compound, symmetry, theory, result
spinel ZnIn2O4, Fd-3m, "the study of doping limits (r2SCAN, against HSE06's band edges)", E_CBM − E_pin for n-type doping -0.90 eV; p-type Fermi-level pinning energy above the valence-band maximum 2.04 eV
MgNaSb, P4/nmm, "the study of doping limits (r2SCAN, against HSE06's band edges)", E_CBM − E_pin for n-type doping -0.11 eV; p-type Fermi-level pinning energy above the valence-band maximum -0.23 eV
CuGaSnS4, I-4, "the study of doping limits (r2SCAN+rVV10, against HSE06's band edges)", E_CBM − E_pin for n-type doping 0.709 eV; p-type Fermi-level pinning energy above the valence-band maximum 0.50 eV
Bi2Pb3Se6, R-3m, "the study of doping limits (r2SCAN+rVV10, against HSE06's band edges)", E_CBM − E_pin for n-type doping 0.04 eV; p-type Fermi-level pinning energy above the valence-band maximum 0.24 eV
In3AsP2, Cc, "the study of doping limits (r2SCAN, against HSE06's band edges)", E_CBM − E_pin for n-type doping -1.03 eV; p-type Fermi-level pinning energy above the valence-band maximum -0.48 eV
As2Ge3P, C2/m, "the study of doping limits (r2SCAN+rVV10, against HSE06's band edges)", E_CBM − E_pin for n-type doping 0.12 eV; p-type Fermi-level pinning energy above the valence-band maximum -0.36 eV
O7Pd2Pr2, Fd-3m, "the study of doping limits (r2SCAN, against HSE06's band edges)", E_CBM − E_pin for n-type doping -0.85 eV; p-type Fermi-level pinning energy above the valence-band maximum 0.19 eV
SrCaAl2Si2N6, P1, "the study of doping limits (r2SCAN, against HSE06's band edges)", E_CBM − E_pin for n-type doping 1.50 eV; p-type Fermi-level pinning energy above the valence-band maximum 1.22 eV; larger of the n-type and p-type doping limits 1.50 eV
BeMgP4Si2, I-4, "the study of doping limits (r2SCAN+rVV10, against HSE06's band edges)", E_CBM − E_pin for n-type doping -0.22 eV; p-type Fermi-level pinning energy above the valence-band maximum 0.83 eV
Ag2HgSI2, Cmc21, "the study of doping limits (r2SCAN+rVV10, against HSE06's band edges)", "E_CBM − E_pin for n-type doping 0.95 eV; p-type Fermi-level pinning energy above the valence-band maximum 0.46 eV; lower of the two doping limits, each measured into the gap from its band edge 0.46 eV"
Ba2GaSe4, P2_1/c, "the study of doping limits (r2SCAN+rVV10, against HSE06's band edges)", E_CBM − E_pin for n-type doping 0.40 eV; p-type Fermi-level pinning energy above the valence-band maximum 0.19 eV; larger of the n-type and p-type doping limits 0.40 eV
ordered MgGeAs1.5P0.5, C2, "the study of doping limits (r2SCAN+rVV10, against HSE06's band edges)", "E_CBM − E_pin for n-type doping 0.29 eV; p-type Fermi-level pinning energy above the valence-band maximum 0.20 eV; lower of the two doping limits, each measured into the gap from its band edge 0.20 eV"
N3PZn2, Cmc2_1, "the study of doping limits (r2SCAN, against HSE06's band edges)", E_CBM − E_pin for n-type doping 0.74 eV; p-type Fermi-level pinning energy above the valence-band maximum 0.47 eV
K4O5Te, I4, "the study of doping limits (r2SCAN, against HSE06's band edges)", E_CBM − E_pin for n-type doping -0.23 eV
Ba2HfTiO6, P4mm, "the study of doping limits (r2SCAN, against HSE06's band edges)", E_CBM − E_pin for n-type doping -0.59 eV; p-type Fermi-level pinning energy above the valence-band maximum 1.15 eV
BeTe4Zn3, P-43m, "the study of doping limits (r2SCAN+rVV10, against HSE06's band edges)", E_CBM − E_pin for n-type doping 1.06 eV; p-type Fermi-level pinning energy above the valence-band maximum -0.69 eV; larger of the n-type and p-type doping limits 1.06 eV